Calculated properties

uncovered (111) face of rhodium, band of the antisymmetric Mo-O stretch of O bonded to Mo and Rh (one mode per cell) at the reacting site after the step MoO2Cl2 → MoO2Cl* + Cl*, cell area 1.0 nm² by r²SCAN+rVV10 (remark: the product may have lower forms) → mean length of the stretching bonds 1.761 Å, Cartesian force constant between the bond's two atoms (along the bond) 31.4 eV/Å²
amorphous Ga2O3, O atom (neighbours Ga at 1.81 Å (which has 4 O), Ga at 1.91 Å (6 O), Ga at 1.95 Å (5 O)), no defects, quench #5 by HSE06 ΔSCF on r²SCAN geometries (remark: not checked against measurements; a learned potential made the glass) → core-level O 1s binding-energy shift (relative to its element's mean in the defect-free film) -0.15 eV
reaction [Hg(C2H7NO)(H2O)3]²⁺ ⇌ [Hg(C2H7NO)(OH)]⁺ + 2 H2O + H⁺ in aqueous solution, ligand, in any protonation state: ethanolamine by r²SCAN-D4/SMD//B3LYP-D4 with 12 explicit outer waters (remark: the same calculation in ωB97M-V/SMD missed its lab check; the method's mean absolute error on like measurements is 2.6 log units) → pKa at 25 °C 1.1
hexagonal La2O3 (P-3m1), Cu on La's site, net spin 2 μB at charge +2 and 1 μB at charge +1 by hybrid DFT (HSE06) (remark: it has rearranged away from the named sites; the same atoms are lower as another defect; the host also self-traps holes; such energies were too low in their lab check) → vertical photoionization energy (hole release from charge +2) 1.65 eV
zircon (ZrSiO4), beryllium-for-silicon substitution by DFT (r2SCAN) (remark: the spin is unsure) → unpaired electrons (charge 0) 2, unpaired electrons (charge -1) 1, unpaired electrons (charge -2) 0.0, local moment on the Be atom (charge 0, in its PAW sphere) -0.03 μB
ZrC (Fm-3m), Ir migration by the vacancy mechanism, on Zr's site, paired with a vacancy of Zr by optB86b-vdW on r²SCAN geometries (remark: not checked against measurements; a lower path may be missing; activation energies built on it missed their lab check) → migration barrier (in all three dimensions) 5.51 eV, top of the highest hop in which the guest moves (above the lowest guest-vacancy pair) 5.33 eV
HCOOH* dissociation to HCOO* and H* on the Ir(211) surface at a Cp precoverage of 1.6 nm⁻², surface cell area 1.82 nm² by harmonic transition-state theory on optB88-vdW//rev-vdW-DF2 (remark: the same calculation in rev-vdW-DF2 missed its lab check on clean surfaces' barriers) → log10 of the forward rate constant in s⁻¹ (200 °C) 12.9, log10 of the forward rate constant in s⁻¹ (300 °C) 13.0, log10 of the forward rate constant in s⁻¹ (400 °C) 13.0, log10 of the backward rate constant in s⁻¹ (300 °C, per site at unit coverages) 2.2
α-alumina (R-3c, rhombohedral), interstitial nickel atom, charge -1, spin 1/2, about C1 symmetry, nucleus: O with 4 Al at 1.81 to 2.01 Å and 1 Ni at 2.22 Å, 2.22 Å from the atom with the most spin by r²SCAN on HSE06 geometries (remark: this charge is never the stable one) → quadrupole coupling eQVzz/h of ¹⁷O 1.24 MHz, net spin on the atom (in its Voronoi cell) 0.087 electrons
gaseous Si(O)H, name: hydridooxosilicon by G0W0@ωB97X-D3(BJ)//ωB97X-D3(BJ) (remark: not checked against measurements) → binding energy of occupied level 1 (counted from the highest, with levels of like energy grouped) 9.9 eV, binding energy of occupied level 2 (counted from the highest, with levels of like energy grouped) 11.5 eV, binding energy of occupied level 3 (counted from the highest, with levels of like energy grouped) 12.0 eV, binding energy of occupied level 4 (counted from the highest, with levels of like energy grouped) 12.3 eV, binding energy of occupied level 5 (counted from the highest, with levels of like energy grouped) 12.9 eV, binding energy of occupied level 6 (counted from the highest, with levels of like energy grouped) 13.7 eV
a-InZnO (In:Zn = 1:2), Zn atom (bonded to 4 O; 3.90 Å from the defect) at an O vacancy with one H 4.2 Å away (charge -1; as H on metal; the missing O was bonded to 2 In and 2 Zn; the metals nearest to the vacant site are In at 1.6 Å, Zn at 2.0 Å, Zn at 2.5 Å, In at 3.1 Å and Zn at 3.3 Å) by DFT (r2SCAN) (remark: not checked against measurements; a learned potential made the glass; it may ionize in a larger cell; metals trap two of the electrons, and in HSE06 such forms are almost never as stable as charge +1; without the cell's charged background, about 0.2 eV higher per unit of positive charge; with the core hole its sign may differ) → initial-state Zn 1s binding-energy shift (relative to its element's mean in the defect-free film) 0.11 eV, initial-state Zn 1s binding-energy shift (relative to the same atom without the defect) 0.09 eV
a-InZnO (In:Zn = 2:1), O atom (bonded to 2 In and 1 Zn at 2.04 to 2.12 Å), no defects, quench #4 by HSE06 on r²SCAN geometries (remark: such values missed their lab check; a learned potential made the glass; the sign means little, as η is near 1) → quadrupole coupling C_Q of ¹⁷O 5.33 MHz
amorphous InGaZnO_x (In/Ga/Zn molar ratio 2/1/1), O atom (neighbours Ga at 1.82 Å (which has 4 O), Zn at 2.08 Å (4 O), Zn at 2.09 Å (4 O), In at 2.26 Å (4 O); 2.1 Å from the defect) at an O vacancy (charge 0; the missing O was bonded to 1 In and 2 Ga; nearest metals In at 1.6 Å, Ga at 1.7 Å, Ga at 2.2 Å, Zn at 3.4 Å and Zn at 3.5 Å) by r²SCAN with half a core hole (remark: such values missed their lab check; a learned potential made the glass) → shift of the onset of the O K-edge absorption (relative to the same atom without the defect) -0.38 eV, shift of the centroid of the O K-edge absorption (relative to the same atom without the defect) -0.13 eV
4H-silicon carbide, complex formed by a beryllium-for-silicon substitution and an interstitial fluorine atom, 4H, charge state 0, S = 1/2, hexagonal Si site, approximately Cs symmetry by PBEsol on HSE06 geometries → net spin on all the Be atoms 0.04 electrons, net spin on all the C atoms 0.86 electrons, net spin on all the F atoms 0.03 electrons, net spin on all the Si atoms 0.07 electrons
MFM capacitor at V = 0 (film: Pca21 ZrO2 (001), both electrodes: Mo (110)), 8 cation planes thick, bcc Mo strained to fit the film, abrupt single-domain model, polarization counted from cubic fluorite, with 1/2 O added and 1/2 H added for each outermost cation at its top interface, polarized toward the top interface, planes counted from the interface that the polarization points away from by r²SCAN+rVV10 (remark: not checked against measurements) → out-of-plane polar cation-anion offset in cation plane 8 0.30 Å
initially bare Ge(100), with buckled dimers (p(2×2)), after adsorbing 9.4 S per nm², reaction 1/2 S2(g) → S(surface), 1.28 nm² cell by HSE06//r²SCAN+rVV10 (remark: r2SCAN+rVV10 missed its lab check on metals; a rebuilt layer, which a real surface needn't reach) → mean reaction energy (from zero up to this coverage) -1.52 eV, mean reaction energy (from 6.2 per nm² up to this coverage) -1.21 eV
the gas-phase oxidative addition Ru(CH2CHCHCH2)(CO)2 + CH4 → RuH(CH2CHCHCH2)(CH3)(CO)2 by ωB97M-V//ωB97X-D3(BJ) (remark: this method missed its lab check on transition metals' reaction enthalpies; a species has a lower, rearranged form; the path may end in a higher isomer of the product) → reaction enthalpy at 298 K 30.5 kJ/mol, Gibbs energy of reaction at 100 °C and 1 bar 86.4 kJ/mol, Gibbs energy of reaction at 200 °C and 1 bar 101.4 kJ/mol, Gibbs energy of reaction at 300 °C and 1 bar 116.3 kJ/mol, Gibbs energy of reaction at 400 °C and 1 bar 130.8 kJ/mol
H2 adsorbed on Si-terminated Mo3Si(110) precovered with 14.8 Si per nm², 1.35 nm² cell by RPBE//rev-vdW-DF2 (remark: the same calculation in rev-vdW-DF2 missed its lab check on clean surfaces; the layer has a lower arrangement that the search missed; it binds differently on the clean surface) → change in adsorption energy from the clean surface (positive if weaker) 0.18 eV
bare Co(0001), surface Co atom (bonded to 9 Co, and to N of the adsorbate; 0.2 Å above the adsorbate-free surface's top heavy atom) beside intact adsorbed 1,2,4-triazole, coverage 1.19 per nm² by r²SCAN ΔSCF on r²SCAN+rVV10 geometries (remark: its lab check passed, but had no case like this; about the mean of a spin-split line) → core-level Co 2p3/2 binding-energy shift (relative to the substrate's own line) -0.05 eV, initial-state part of the Co 2p3/2 shift (relative to the substrate's own line) -0.17 eV, final-state (screening) part of the Co 2p3/2 shift (relative to the substrate's own line) 0.12 eV
tantalum nitride (TaN) (P-62m, hexagonal), carbon trapped by the tantalum vacancy, ground-state Ta site, CN of C = 1 N, host N off-lattice by PBEsol on rescaled r²SCAN geometries (remark: not checked against measurements; the lowest interstitial has a host atom off its site, which may take a high barrier to reach; in the undisturbed crystal it would dissolve less, bind to vacancies much more strongly and perhaps move faster; includes the vacancy's move to another kind of site; a site further from the vacancy may bind it more) → binding energy of interstitial C to the vacancy (positive if they attract, without zero-point energy) -0.38 eV, binding energy of interstitial C to the vacancy (positive if they attract, with zero-point energy from r2SCAN) -0.37 eV
ditungsten carbide (W2C) (P-31m, trigonal), indium diffusing by the vacancy mechanism, at a W lattice site with a paired W vacancy, rich limits bounded by the pure elements or by spontaneously forming vacancies, no competing compounds included by DFT (r2SCAN) (remark: this method missed its lab check; diffusion in real samples may be far faster) → activation energy of diffusion with equilibrium vacancies (W-rich) 4.15 eV, activation energy of diffusion with equilibrium vacancies (C-rich) 4.11 eV
cleavage of SiH2I2* into SiHI2* and H* on the (111) face of Ni/Si-terminated NiSi predosed with 0.6 iPr-dad per square nanometre, 1.54 nm² cell, iPr-dad: 1,4-diisopropyl-1,4-diazabutadiene by RPBE//rev-vdW-DF2 (remark: a lower path, on which other bonds change too, may exist; further bonds break past the saddle) → reverse activation barrier from the separately adsorbed products 1.67 eV, energy of the transition state relative to the gas-phase reactant 0.67 eV
O_i in a melt-quenched a-InGaZnO4 model, dT/dt = -3 K/ps during the quench by DD-PBE0 (remark: a learned potential made the glass; not checked against measurements; it may sooner change its charge at some sites; a lower hop is often missed) → standard deviation over sites of the lowest single-hop barrier (charge -2, the spare oxide ion moves on) 0.36 eV
a-InGaO (In:Ga = 1:5), O atom (bonded to 1 In and 3 Ga; to 1 In and 2 Ga without the defect; 3.92 Å from the defect) at an O vacancy (charge +2; the missing O was bonded to 3 Ga; nearest metals Ga at 1.9 Å, Ga at 2.2 Å, Ga at 2.8 Å, Ga at 3.0 Å and Ga at 3.3 Å) by HSE06 on r²SCAN geometries (remark: such values missed their lab check; a learned potential made the glass; includes a lasting rearrangement of the glass) → quadrupole coupling C_Q of ¹⁷O -2.29 MHz
ordered Hf0.5Zr0.5O2 (Pc, monoclinic), complex formed by a carbon-for-oxygen substitution and a strontium-for-hafnium substitution, 0 charge state, polar o-phase, Hf and Zr ordered on alternate (001) planes, O site with O–Zr = 2.04–2.16 Å (×2) and O–Hf = 2.13 Å (×1) by DFT (r2SCAN) (remark: such values missed their lab check) → initial-state O 1s binding-energy shift from the perfect crystal (one atom 3.0 Å from the defect's centre) 0.11 eV, initial-state O 1s binding-energy shift from the perfect crystal (one atom 3.1 Å from the defect's centre) -0.60 eV, initial-state O 1s binding-energy shift from the perfect crystal (one atom 3.3 Å from the defect's centre) 0.05 eV, initial-state O 1s binding-energy shift from the perfect crystal (one atom 3.7 Å from the defect's centre) -0.50 eV, initial-state O 1s binding-energy shift from the perfect crystal (one atom 3.8 Å from the defect's centre) 0.00 eV, initial-state O 1s binding-energy shift from the perfect crystal (one atom 4.1 Å from the defect's centre) -0.26 eV